First-principles data

1. barium dioxide in Pnma, No. 62: r²SCAN (remark: doubtful) d_min(Ba–any atom) 2.505 Å
2. BaCO3 in C2/m: GGA-PBEsol d_min(Ba–any atom) 2.630 Å
3. BaSb2 in P21/m: GGA-PBEsol d_min(Ba–any atom) 3.489 Å